| formula | space group | case | functional | result |
|---|---|---|---|---|
| KSnVCl6 | No. 149 | Sn-119 Mossbauer data | r2SCAN+rVV10 | isomer shift against CaSnO3 or SnO2 (Sn) 4.22 mm/s; quadrupole splitting (Sn) -0.31 mm/s; field gradient Vzz (Sn) 3.68 ×10²¹ V/m²; field gradient's asymmetry (Sn) 0.00 |
| TaNb6Sn | No. 200 | Sn-119 Mossbauer data | r2SCAN | isomer shift against CaSnO3 or SnO2 (Sn) 1.45 mm/s; quadrupole splitting (Sn) 0.00 mm/s |
| Cs3Sn4Br12 | Im-3m | 119Sn Mössbauer spectrum | r2SCAN+rVV10 | isomer shift against CaSnO3 or SnO2 (Sn) 3.62 mm/s; quadrupole splitting (Sn) -0.10 mm/s; field gradient Vzz (Sn) 1.25 ×10²¹ V/m²; field gradient's asymmetry (Sn) 0.00 |
| Tl2BaSnSe4 | No. 121 | Sn-119 Mossbauer data | r2SCAN+rVV10 | isomer shift against CaSnO3 or SnO2 (Sn) 1.56 mm/s; quadrupole splitting (Sn) -0.03 mm/s; field gradient Vzz (Sn) 0.34 ×10²¹ V/m²; field gradient's asymmetry (Sn) 0.00 |
| Ba6Ag5Sn | No. 71 | Sn-119 Mossbauer data | r2SCAN | isomer shift against CaSnO3 or SnO2 (Sn) 2.07 mm/s; quadrupole splitting (Sn) -0.51 mm/s; field gradient Vzz (Sn) 5.45 ×10²¹ V/m²; field gradient's asymmetry (Sn) 0.93 |
| CsLiSnBr6 | No. 149 | Sn-119 Mossbauer data | r2SCAN+rVV10 | isomer shift against CaSnO3 or SnO2 (Sn) 1.04 mm/s; quadrupole splitting (Sn) 0.03 mm/s; field gradient Vzz (Sn) -0.41 ×10²¹ V/m²; field gradient's asymmetry (Sn) 0.00 |
| Ni2PdSn | No. 225 | Sn-119 Mossbauer data | r2SCAN | isomer shift against CaSnO3 or SnO2 (Sn) 1.37 mm/s; quadrupole splitting (Sn) 0.00 mm/s |
| KTlSn2Cl6 | No. 15 | Sn-119 Mossbauer data | r2SCAN+rVV10 | isomer shift against CaSnO3 or SnO2 (Sn) 3.80 mm/s; quadrupole splitting (Sn) 0.87 mm/s; field gradient Vzz (Sn) -9.81 ×10²¹ V/m²; field gradient's asymmetry (Sn) 0.66 |
| V4AlSn | No. 65 | Sn-119 Mossbauer data | r2SCAN | isomer shift against CaSnO3 or SnO2 (Sn) 1.53 mm/s; quadrupole splitting (Sn) 0.85 mm/s; field gradient Vzz (Sn) -10.1 ×10²¹ V/m²; field gradient's asymmetry (Sn) 0.26 |
| LaCoSn2Bi | P4/mmm | 119Sn Mössbauer spectrum | r2SCAN+rVV10 | isomer shift against CaSnO3 or SnO2 (Sn) 2.34 mm/s; quadrupole splitting (Sn) 3.57 mm/s; field gradient Vzz (Sn) -41.0 ×10²¹ V/m²; field gradient's asymmetry (Sn) 0.55 |
| MgSnSi2O6 | C2/c | 119Sn Mössbauer spectrum | r2SCAN | isomer shift against CaSnO3 or SnO2 (Sn) 3.19 mm/s; quadrupole splitting (Sn) 2.01 mm/s; field gradient Vzz (Sn) -23.8 ×10²¹ V/m²; field gradient's asymmetry (Sn) 0.33 |
| Cs3Cd2SnF9 | No. 164 | Sn-119 Mossbauer data | r2SCAN | isomer shift against CaSnO3 or SnO2 (Sn) 4.46 mm/s; quadrupole splitting (Sn) 0.03 mm/s; field gradient Vzz (Sn) -0.33 ×10²¹ V/m²; field gradient's asymmetry (Sn) 0.00 |
| TaV2Sn | P4/mmm | 119Sn Mössbauer spectrum | r2SCAN | isomer shift against CaSnO3 or SnO2 (Sn) 1.60 mm/s; quadrupole splitting (Sn) 0.85 mm/s; field gradient Vzz (Sn) -10.3 ×10²¹ V/m²; field gradient's asymmetry (Sn) 0.00 |
| SrAu4Sn | No. 216 | Sn-119 Mossbauer data | r2SCAN | isomer shift against CaSnO3 or SnO2 (Sn) 2.54 mm/s; quadrupole splitting (Sn) 0.00 mm/s |
| CaSnF6 | No. 149 | Sn-119 Mossbauer data | r2SCAN | isomer shift against CaSnO3 or SnO2 (Sn) -0.34 mm/s; quadrupole splitting (Sn) 0.19 mm/s; field gradient Vzz (Sn) -2.27 ×10²¹ V/m²; field gradient's asymmetry (Sn) 0.00 |
| ScPt2Sn | Cmcm | 119Sn Mössbauer spectrum | r2SCAN | isomer shift against CaSnO3 or SnO2 (Sn) 1.69 mm/s; quadrupole splitting (Sn) -1.07 mm/s; field gradient Vzz (Sn) 13.0 ×10²¹ V/m²; field gradient's asymmetry (Sn) 0.03 |
| ZrSnSe4 | Pmn21 | 119Sn Mössbauer spectrum | r2SCAN+rVV10 | isomer shift against CaSnO3 or SnO2 (Sn) 1.45 mm/s; quadrupole splitting (Sn) -0.50 mm/s; field gradient Vzz (Sn) 6.06 ×10²¹ V/m²; field gradient's asymmetry (Sn) 0.14 |
| Ba2In3Al4Sn | No. 115 | Sn-119 Mossbauer data | r2SCAN | isomer shift against CaSnO3 or SnO2 (Sn) 2.23 mm/s; quadrupole splitting (Sn) 1.20 mm/s; field gradient Vzz (Sn) -14.5 ×10²¹ V/m²; field gradient's asymmetry (Sn) 0.00 |
| Sr2Pd3Sn | No. 166 | Sn-119 Mossbauer data | r2SCAN | isomer shift against CaSnO3 or SnO2 (Sn) 1.57 mm/s; quadrupole splitting (Sn) -0.30 mm/s; field gradient Vzz (Sn) 3.64 ×10²¹ V/m²; field gradient's asymmetry (Sn) 0.00 |
| Ca2Ag3Sn2 | C2/m | 119Sn Mössbauer spectrum | r2SCAN | isomer shift against CaSnO3 or SnO2 (Sn) 1.98 mm/s; quadrupole splitting (Sn) -1.38 mm/s; field gradient Vzz (Sn) 14.8 ×10²¹ V/m²; field gradient's asymmetry (Sn) 0.87 |
| SnP2O7 | No. 205 | Sn-119 Mossbauer data | r2SCAN | isomer shift against CaSnO3 or SnO2 (Sn) -0.56 mm/s; quadrupole splitting (Sn) 0.11 mm/s; field gradient Vzz (Sn) -1.33 ×10²¹ V/m²; field gradient's asymmetry (Sn) 0.00 |
| La10In3Sn3 | No. 189 | Sn-119 Mossbauer data | r2SCAN | isomer shift against CaSnO3 or SnO2 (Sn) 1.87 mm/s; quadrupole splitting (Sn) 0.69 mm/s; field gradient Vzz (Sn) 7.27 ×10²¹ V/m²; field gradient's asymmetry (Sn) 0.98 |
| La3NiRh2In2Sn | No. 38 | Sn-119 Mossbauer data | r2SCAN | isomer shift against CaSnO3 or SnO2 (Sn) 1.79 mm/s; quadrupole splitting (Sn) 0.84 mm/s; field gradient Vzz (Sn) -9.20 ×10²¹ V/m²; field gradient's asymmetry (Sn) 0.80 |
| TbAgSn | No. 186 | Sn-119 Mossbauer data | r2SCAN | isomer shift against CaSnO3 or SnO2 (Sn) 1.70 mm/s; quadrupole splitting (Sn) -0.50 mm/s; field gradient Vzz (Sn) 6.08 ×10²¹ V/m²; field gradient's asymmetry (Sn) 0.00 |